{"formula": "V₃AuC₂", "sg": "P6₃/mmc, hexagonal", "xc": "r2SCAN meta-GGA", "⟨q_Bader⟩(V) [e]": 1.42, "⟨q_Bader⟩(Au) [e]": -0.81, "⟨q_Bader⟩(C) [e]": -1.73}
{"formula": "Ca4Ni3Cu", "sg": "Pmm2", "xc": "r2SCAN meta-GGA", "⟨q_Bader⟩(Ca) [e]": 1.28, "⟨q_Bader⟩(Ni) [e]": -1.31, "⟨q_Bader⟩(Cu) [e]": -1.21}
{"formula": "MnPd₃Ga₂", "sg": "P2/m, monoclinic", "xc": "r2SCAN meta-GGA", "⟨q_Bader⟩(Mn) [e]": 0.86, "⟨q_Bader⟩(Pd) [e]": -0.65, "⟨q_Bader⟩(Ga) [e]": 0.54}
{"formula": "Fe₂IrSi", "sg": "P4mm, tetragonal", "xc": "r2SCAN meta-GGA", "⟨q_Bader⟩(Fe) [e]": 0.20, "⟨q_Bader⟩(Ir) [e]": -1.19, "⟨q_Bader⟩(Si) [e]": 0.78}
{"formula": "CaY2Au3In3", "sg": "Amm2", "xc": "r2SCAN meta-GGA", "⟨q_Bader⟩(Ca) [e]": 1.39, "⟨q_Bader⟩(Y) [e]": 1.73, "⟨q_Bader⟩(Au) [e]": -1.60, "⟨q_Bader⟩(In) [e]": -0.02}
{"formula": "Ca3Au2Si4", "sg": "C2/m", "xc": "r2SCAN meta-GGA", "⟨q_Bader⟩(Ca) [e]": 1.44, "⟨q_Bader⟩(Au) [e]": -1.53, "⟨q_Bader⟩(Si) [e]": -0.31}
{"formula": "HfSnO₄", "sg": "I4₁md, tetragonal", "xc": "r2SCAN meta-GGA", "⟨q_Bader⟩(Hf) [e]": 2.77, "⟨q_Bader⟩(Sn) [e]": 2.62, "⟨q_Bader⟩(O) [e]": -1.35}
{"formula": "Sc₄GeSiN", "sg": "Cmcm, orthorhombic", "xc": "r2SCAN meta-GGA", "⟨q_Bader⟩(Sc) [e]": 1.57, "⟨q_Bader⟩(Ge) [e]": -2.14, "⟨q_Bader⟩(Si) [e]": -2.20, "⟨q_Bader⟩(N) [e]": -1.96}
{"formula": "Zr₃Ru₂IrGa₃", "sg": "P6̄2m, hexagonal", "xc": "r2SCAN meta-GGA", "⟨q_Bader⟩(Zr) [e]": 1.58, "⟨q_Bader⟩(Ru) [e]": -1.58, "⟨q_Bader⟩(Ir) [e]": -1.58, "⟨q_Bader⟩(Ga) [e]": 0.00}
{"formula": "Pd3Ag", "sg": "I4/mmm", "xc": "r2SCAN meta-GGA", "⟨q_Bader⟩(Pd) [e]": -0.05, "⟨q_Bader⟩(Ag) [e]": 0.15}
{"formula": "Mn3(SeO3)4", "sg": "P-1", "xc": "r2SCAN+U+rVV10", "⟨q_Bader⟩(Mn) [e]": 1.78, "⟨q_Bader⟩(Se) [e]": 2.07, "⟨q_Bader⟩(O) [e]": -1.14}
{"formula": "MgZrInAl", "sg": "Pmmm, orthorhombic", "xc": "r2SCAN meta-GGA", "⟨q_Bader⟩(Mg) [e]": 1.49, "⟨q_Bader⟩(Zr) [e]": 0.73, "⟨q_Bader⟩(In) [e]": -1.38, "⟨q_Bader⟩(Al) [e]": -0.85}
{"formula": "CH₅N₇O₃", "sg": "C2/c, monoclinic", "xc": "r2SCAN+rVV10", "⟨q_Bader⟩(C) [e]": 1.79, "⟨q_Bader⟩(H) [e]": 0.50, "⟨q_Bader⟩(O) [e]": -0.58, "⟨q_Bader⟩(N) [e]": -0.37}
{"formula": "K₂RuCl₄F₂", "sg": "C2/m, monoclinic", "xc": "r2SCAN meta-GGA", "⟨q_Bader⟩(K) [e]": 0.89, "⟨q_Bader⟩(Ru) [e]": 1.73, "⟨q_Bader⟩(Cl) [e]": -0.56, "⟨q_Bader⟩(F) [e]": -0.64}
{"formula": "La₂Ir₂Au", "sg": "Immm, orthorhombic", "xc": "r2SCAN meta-GGA", "⟨q_Bader⟩(La) [e]": 1.49, "⟨q_Bader⟩(Ir) [e]": -1.11, "⟨q_Bader⟩(Au) [e]": -0.75}
{"formula": "YAu₆Zn₆", "sg": "P6/mmm, hexagonal", "xc": "r2SCAN meta-GGA", "⟨q_Bader⟩(Y) [e]": 1.86, "⟨q_Bader⟩(Au) [e]": -0.72, "⟨q_Bader⟩(Zn) [e]": 0.41}
{"formula": "MnSc₂ZrS₆", "sg": "R3, rhombohedral", "xc": "r2SCAN meta-GGA", "⟨q_Bader⟩(Mn) [e]": 1.32, "⟨q_Bader⟩(Sc) [e]": 1.89, "⟨q_Bader⟩(Zr) [e]": 2.21, "⟨q_Bader⟩(S) [e]": -1.22}
{"formula": "InNbO4", "sg": "P2/c", "xc": "r2SCAN meta-GGA", "⟨q_Bader⟩(In) [e]": 2.05, "⟨q_Bader⟩(Nb) [e]": 2.88, "⟨q_Bader⟩(O) [e]": -1.23}
{"formula": "RuRh₄Pt₄", "sg": "I4/mmm, tetragonal", "xc": "r2SCAN meta-GGA", "⟨q_Bader⟩(Ru) [e]": 0.42, "⟨q_Bader⟩(Rh) [e]": 0.13, "⟨q_Bader⟩(Pt) [e]": -0.23}
{"formula": "ordered In₀.₅Ga₁.₅Sn", "sg": "Cmcm, orthorhombic", "xc": "r2SCAN meta-GGA", "⟨q_Bader⟩(In) [e]": 0.24, "⟨q_Bader⟩(Ga) [e]": -0.14, "⟨q_Bader⟩(Sn) [e]": 0.09}
{"formula": "MgZnGa", "sg": "P-6m2", "xc": "r2SCAN meta-GGA", "⟨q_Bader⟩(Mg) [e]": 1.59, "⟨q_Bader⟩(Zn) [e]": -0.64, "⟨q_Bader⟩(Ga) [e]": -0.94}
{"formula": "SrPt₂Sn₂", "sg": "P2₁/m, monoclinic", "xc": "r2SCAN meta-GGA", "⟨q_Bader⟩(Sr) [e]": 1.45, "⟨q_Bader⟩(Pt) [e]": -1.26, "⟨q_Bader⟩(Sn) [e]": 0.53}
{"formula": "SrMnGe₃", "sg": "P6₃/mmc, hexagonal", "xc": "r2SCAN meta-GGA", "⟨q_Bader⟩(Sr) [e]": 1.34, "⟨q_Bader⟩(Mn) [e]": 0.52, "⟨q_Bader⟩(Ge) [e]": -0.62}
{"formula": "C₈H₁₆N₆O₆S₂", "sg": "P1̄, triclinic", "xc": "r2SCAN+rVV10", "⟨q_Bader⟩(C) [e]": 0.42, "⟨q_Bader⟩(H) [e]": 0.40, "⟨q_Bader⟩(O) [e]": -1.41, "⟨q_Bader⟩(N) [e]": -1.33, "⟨q_Bader⟩(S) [e]": 3.39}